{"formula": "W₂ZnCdO₈", "sg": "P2", "case": "uniaxial strain ∥ [100]: +1.2%", "xc": "PET-MAD-S 1.6 (machine-learned potential)", "energy difference ΔE with respect to the unstrained lattice [meV per atom]": 0.687, "uniaxial stress (tension positive) [GPa]": 1.594}
{"formula": "Fe₇Mn", "sg": "P2/m", "case": "ε_biax = +1% in the (001) plane", "xc": "PBE", "net magnetization [μB per atom]": 2.0}
{"formula": "Ga2Al2P3As", "sg": "Amm2", "xc": "PBEsol+D3(BJ)", "reciprocal of the direction-averaged inverse hole effective mass [m_e]": 0.245}
{"formula": "Ge₇Sn₅", "sg": "R3", "xc": "GFN1-xTB (tight binding)", "VRH shear modulus G [GPa]": 23.28, "polycrystalline Young's modulus (Hill) [GPa]": 62.59, "elastic stiffness c11 [GPa]": 93.86, "elastic stiffness c12 [GPa]": 54.45, "elastic stiffness c13 [GPa]": 43.85, "elastic stiffness c33 [GPa]": 134.4}
{"formula": "SnGeSeTe", "case": "free-standing 2D crystal", "xc": "HSE06@PBE", "calculated Eg [eV]": 0.9}
{"formula": "In2Al2As3Bi", "sg": "Pm", "xc": "PET-MAD-S 1.6 (machine-learned potential)", "remark": "without LO-TO splitting", "highest phonon wavenumber at q = 0 (without LO–TO splitting) [cm-1]": 349}
{"formula": "rock-salt tin arsenide", "sg": "Fm3̄m", "xc": "PBE", "volume per atom [A^3/atom]": 25}
{"formula": "cubic tungsten carbide", "xc": "r²SCAN", "electronic density of states near the Fermi level (within about 0.2 eV) [states/eV per atom]": 0.515, "VRH shear modulus G [GPa]": 177.1, "polycrystalline Young's modulus (Hill) [GPa]": 460.3, "elastic stiffness c11 [GPa]": 761.9, "elastic stiffness c12 [GPa]": 193.3, "elastic stiffness c44 [GPa]": 127.7, "measured": "WC (P-6m2): Young's modulus = 720 GPa (298 K); WC (hexagonal, P-6m2): shear modulus = 282 GPa"}